Formula  Case  Method  Remark  Result
silanol-terminated SiO2 (α-cristobalite, (101) face) with 4.9 single ≡Si–OH sites per nm²  Cl atom (in Cl4Ta; bonded to Ta) of the adsorbed product of the step O-H* + TaCl5 → O-TaCl4* + HCl, coverage 0.61 per nm²  HSE06 ΔSCF on r²SCAN+rVV10 geometries  not checked against measurements; the product may have lower forms  chemical shift ΔEb of the Cl 2p3/2 photoelectron line against its mean position for the different Ta-bonded Cl atoms in TaCl5 vapour -0.56 eV
Ru(0001) with a quarter monolayer of atomic oxygen adsorbed at hcp hollows in a (2×2) arrangement  Cl atom (bonded to Si; one of 2 alike) of intact adsorbed Si(nPr)Cl3, coverage 0.99 per nm²  PBEsol ΔSCF on r²SCAN+rVV10 geometries  not checked against measurements; at best metastable, as a reacted form is lower; the hole is probably overscreened in this small cell; a charge-transfer final state, so the main line may lie higher  core-level Cl 2p3/2 binding-energy shift (relative to Cl bonded to Si in gaseous Si(nPr)Cl3, after adding the adsorbate-free surface's work function) -0.58 eV
HfO2(-111) (monoclinic, clean surface)  Cl atom (bonded to Si; Cl-Si 2.11 Å) of intact adsorbed SiCl4, coverage 0.76 per nm²  HSE06 ΔSCF on r²SCAN+rVV10 geometries  not checked against measurements; at best metastable, as a reacted form is lower  Cl 2p3/2 binding energy shift relative to Cl bonded to Si in gas-phase SiCl4 -2.46 eV